DFT results

C<sub>2</sub>H<sub>4</sub> adsorbed on the bare (111) facet of Rh, molecular adsorbate, areal density 1.01 nm⁻² | RPBE | shortest C(adsorbate)-Rh(surface) bond length: 2.18 Å
surface decomposition of CHCHC* to CHCC* + H* on the Al termination of Al<sub>3</sub>Ta(110) | optB88-vdW//rev-vdW-DF2 (remark: the same calculation in rev-vdW-DF2 missed its lab check) | E<sub>a</sub> from the adsorbed reactant: 1.65 eV
molecule of O<sub>2</sub> occupying an interstice in an amorphous oxide of In and Zn in the atomic ratio 5:1, charge -2, as a peroxide ion, with O bonded to Zn at 1.97 Å, In at 2.44 Å, and O bonded to Zn at 1.97 Å, In at 2.29 Å | r²SCAN (remark: a learned potential made the glass; in a larger cell the conduction band may take its electrons) | length of the O-O bond: 1.503 Å | ω<sub>max</sub> of the defect (harmonic, host fixed): 827 cm⁻¹ | average net Bader charge on that O: -0.71 e
LiNbO3-type lithium tantalate, substitutional In on the Li site | r²SCAN | unpaired electron number in the q = +2 state: 0.0 | unpaired electron number in the q = +1 state: 1 | unpaired electron number in the q = 0 state: 0.0
substitutional B at a site 4.4 Å below the Ir(111) surface, B shifts off the site during geometry optimization | rev-vdW-DF2 | perpendicular height of boron measured from the outermost atoms of the clean surface: -5.09 Å | off-site relaxation distance of boron: 1.25 Å | B–Ir nearest-neighbour distance: 2.07 Å | atoms-in-molecules (AIM) charge of boron: 0.42 e | maximum host-atom displacement: 0.08 Å
In-Ga-Zn oxide (amorphous, 2:1:1 metal atomic ratio), O atom (bonded to 2 In and 1 Ga; 3.90 Å from the defect) at interstitial H (charge -1; as a hydroxyl; nearest metals Ga at 2.5 Å, Ga at 2.6 Å, In at 2.8 Å, Ga at 3.1 Å and Ga at 3.1 Å) | r²SCAN (remark: not checked against measurements; a learned potential made the glass; it may ionize in a larger cell; metals trap two of the electrons, and in HSE06 such forms are almost never as stable as charge +1; includes a lasting rearrangement of the glass; without the cell's charged background, about 0.2 eV higher per unit of positive charge; with the core hole its sign may differ) | ΔE<sub>B</sub>(O 1s, initial state) with respect to the pristine-film O average: -0.40 eV | defect-induced initial-state shift in the O 1s binding energy of the same atom: -0.22 eV
wurtzite Al<sub>0.83</sub>Sc<sub>0.17</sub>N containing 16.7 at.% lutetium relative to total cations, fully relaxed, single Al<sub>32</sub>Sc<sub>8</sub>Lu<sub>8</sub>N<sub>48</sub> SQS | HSE06 (remark: the same calculation in r2SCAN+rVV10 missed its lab check) | piezoelectric coupling coefficient k<sub>t</sub>^2: 17.9 %
InGaZnO<sub>4</sub> in a low-density amorphous state at 5.24 g/cm³, O atom (bonded to 2 Ga and 1 Zn; 3.37 Å from the defect) at interstitial H (charge -1; as H on metal; nearest metals Zn at 1.7 Å, Zn at 1.8 Å, In at 3.1 Å, In at 3.4 Å and Zn at 3.7 Å) | r²SCAN (remark: such values missed their lab check; a learned potential made the glass; the structure isn't a minimum in HSE06; usually not the lowest form at this charge; includes a lasting rearrangement of the glass) | C_Q (e²qQ/h) of ¹⁷O: 5.33 MHz | η (EFG): 0.47
CuAu-ordered GaAlAs<sub>2</sub> in No. 115, substitutional Ru on the Ga site, ordered phase of the alloy | r²SCAN (remark: the spin is unsure) | m<sub>loc</sub>(Ru), q = -2, PAW-sphere projection: 1.75 μ_B
unpassivated clean GaAs(110) surface, reaction Zn (adatom) + Ga (top layer) → Zn (top layer) + Ga (adatom) (an adatom's exchange into the top layer), lateral cell area of 1.35 nm² | rev-vdW-DF2//r²SCAN+rVV10 (remark: not checked against measurements) | ΔE‡: 1.06 eV | reverse activation energy: 0.97 eV
In-Ga-Zn oxide (amorphous, 2:1:3 metal atomic ratio), In atom (neighbours O at 2.07, 2.10, 2.15 and 2.25 Å; nearest metal Zn at 2.95 Å; 1.9 Å from the defect) with the most spin in its sphere at an O vacancy (charge +1; the missing O was bonded to 2 In, 1 Ga and 1 Zn; nearest metals In at 1.9 Å, Zn at 2.2 Å, Ga at 2.3 Å, In at 2.8 Å and Zn at 3.7 Å) | HSE06 on r²SCAN geometries (remark: a learned potential made the glass; this form is never the stable one in HSE06) | s-projected atomic spin population (PAW sphere): 0.102 electrons | p contribution to the atom's net spin in its projector augmented-wave (PAW) sphere: 0.081 electrons | d-orbital spin population in the atom's PAW sphere: 0.008 electrons
the bcc Mo(110) / bcc W(110) junction, listed from the bottom up, strained by up to 0.3%, each crystal's close-packed rows turned from the last one's by 32° | r²SCAN (remark: an idealized interface) | interlayer spacing at the Mo (bottom)/W (top) interface: 2.23 Å | closest Mo–W contact between the molybdenum below and the tungsten above: 2.67 Å
gallium nitride, substitutional Au on the Ga site, spin magnetic moments of 1 and 0 μB in charge states -1 and -2, respectively | r²SCAN (remark: this method missed its lab check) | (-/2-) thermodynamic transition level above the valence band edge: 1.79 eV | (-/2-) thermodynamic transition level below the conduction band edge: 0.57 eV
Cu2O in Pn-3m, Ta on Cu's site | r²SCAN with HSE06 band edges (remark: an unsure finite-size correction) | ZPL position for electron capture by a center of charge +3: 1.25 eV | relaxation energy for electron capture in charge state +3: 0.01 eV | emission bandwidth at room temperature for electron capture by a center of charge +3: 0.05 eV
α-quartz silica in No. 154, substitutional As on the Si site, spin magnetic moments of 1 and 0 μB in charge states 0 and -1, respectively | r²SCAN (remark: one charge is never the lowest (negative U); this method missed its lab check) | (0/-) thermodynamic transition level above the valence band edge: 3.48 eV | (0/-) thermodynamic transition level below the conduction band edge: 3.13 eV
α-alumina, substitutional Mg on the Al site neighboring interstitial H, charge +1, spin 1/2, about C1 symmetry, nucleus: O with 3 Al at 1.80 to 1.84 Å, 2.67 Å from the atom with the most spin | r²SCAN on HSE06 geometries (remark: this charge is never the stable one) | ¹⁷O quadrupolar coupling constant C<sub>Q</sub>: 3.55 MHz | site spin magnetisation (Voronoi-cell integration): 0.045 electrons
hydroxylated monoclinic HfO2(-111), with 2.3 terminal OH and 2.3 bridging OH per nm², surface O atom (bonded to 2 Hf, and to Hf of the adsorbate; 0.6 Å below the adsorbate-free surface's top heavy atom) beside the adsorbed product of the step O-H* + O-Hf(MeCp)2(OMe)* → (O)2Hf(MeCp)2* + MeOH (earlier: Hf(MeCp)2Me(OMe) binds at O-H and loses Me as CH4), coverage 0.76 per nm² | PBEsol ΔSCF on r²SCAN+rVV10 geometries (remark: its lab check passed, but had no case like this; the product may have lower forms) | O 1s binding energy (referenced to the vacuum level of the adsorbate-free surface, calibrated to one measured line): 535.34 eV | O 1s binding energy shift relative to the substrate peak: -0.01 eV
free-standing (010) slab of nonpolar orthorhombic (Pbcn) Hf<sub>0.5</sub>Zr<sub>0.5</sub>O<sub>2</sub> with 6 cation layers, cations ordered in alternating Hf and Zr planes, 2 H<sub>2</sub>O added to each face of the 26 Å² surface cell, Miller indices for a 4.9 × 5.7 × 5.2 Å cell | HSE06 on r²SCAN+rVV10 geometries (remark: not checked against measurements) | E(parent bulk) − E(monoclinic P21/c bulk): 84.1 meV per cation
gas-phase reaction between PtCl₂(CO)₂ and CH₃ yielding PtCl(CO)₂ and CH₃Cl by abstraction | ωB97X-D3(BJ) | r(Pt–Cl) of the reacting bond in the first reactant: 2.28 Å | Mayer bond order of the reacting Pt-Cl bond in the first reactant: 0.81 | first reactant's Hirshfeld charge on platinum: 0.33 e
gaseous Ge(OEt)2, name: diethoxogermanium | ωB97X-D3(BJ) | net Hirshfeld charge on the Ge atom: 0.37 e | least positive Hirshfeld charge on one ethoxo ligand: -0.19 e | most positive Hirshfeld charge on one ethoxo ligand: -0.18 e
Ta lattice-matched in-plane to an Os(0001) substrate, film thickness of 2 monolayers | r²SCAN+rVV10 | work function Φ: 5.46 eV | min. distance, first deposited layer to substrate osmium atoms: 2.83 Å | Bader charge q per atom, first atomic layer: 0.42 e | unsigned Hirshfeld spin moment per atom in the outermost layer: 0.00 μ_B | d-band center of the topmost atomic layer (E<sub>F</sub> = 0): 1.05 eV
free pair of neutral copper and krypton atoms, lowest-lying state found, measured from the free-atom dissociation limit | scalar-relativistic ωB97M-V (remark: not checked against measurements) | interaction energy at a separation of 0.25 Å: 10610.3 eV | interaction energy at a separation of 0.3 Å: 6968.3 eV | interaction energy at a separation of 0.35 Å: 4608.3 eV | interaction energy at a separation of 0.4 Å: 3188.0 eV | interaction energy at a separation of 0.45 Å: 2293.0 eV | interaction energy at a separation of 0.5 Å: 1673.0 eV
In-Ga-Zn oxide (amorphous, 3:1:2 metal atomic ratio), O atom (neighbours Ga at 1.81 Å (which has 5 O), Zn at 2.01 Å (4 O), In at 2.09 Å (6 O), In at 2.48 Å (6 O)), pristine, quenched model 2, 1 eV broadening, energies calibrated against the measured ZnO peak | r²SCAN with half a core hole (remark: such values missed their lab check; a learned potential made the glass) | O K-edge XANES onset energy at σ = 0.25 Mb: 532.11 eV | intensity-weighted mean energy of the O K-edge absorption (528–548 eV): 539.23 eV | O K-edge NEXAFS peak position (1st of 4): 536.4 eV | O K-edge absorption peak energy (2nd of 4 peaks): 539.3 eV | photon energy at the 3rd of 4 O K-edge absorption maxima: 541.7 eV | 4th peak energy in O K-XANES (of 4 peaks): 544.4 eV
intermediate in the aqueous cleavage of the Si-N bond of Si(OSiH3)3-NHSiH3 (a cluster model of silicon oxynitride) by HF with H3O⁺, 3 further explicit waters, etchant at 1 mol/L, its parts already together, associative path; at this point: adduct | B3LYP-D4/C-PCM | d(Si–N) for the bond to the leaving group: 1.964 Å | d(Si–F) of the new bond: 1.720 Å | ∠(new bond, bond to LG): 179 deg